Simulation summary

* Y₂Sc₂InN₅ (space group No. 160), biaxial ε∥ = -1.5%, (11-20) plane: PET-OMat-S (machine-learned potential) volume 12.8 Å³ per atom
* Sn2PtS6 (space group P-3m1): DFT-LDA mean electron effective mass 0.40 electron masses
* Pt₃Au (space group No. 221): EAM (force field) volume 15.5 Å³ per atom
* Zn₂AsBr (space group No. 160): PBE+D3(BJ) formation energy -0.35 eV per atom
* EuPd₂Al₃ (space group No. 191): PBE+U formation energy -0.73 eV per atom
* TiSi (space group No. 65), biaxial ε∥ = +3%, (001) plane: DFT (PBE) volume 15.2 Å³ per atom
* NaCrSe₂ (space group No. 166), applied [0001]–[1-100] shear of +4.5%: DFT-LDA largest spin moment on one atom 3.137 μB, energy relative to the unstrained cell 4.111 meV/atom, shear stress 1.530 GPa [experimental value: unstrained NaCrSe2 (R-3m): ordered moment = 2.3 μB (for Cr, neutron diffraction)]
* PbSiPAs (space group No. 160), under 4 GPa: r2SCAN+rVV10 (remark: doubtful) density of states within about 0.2 eV of the Fermi level 0.276 states/eV per atom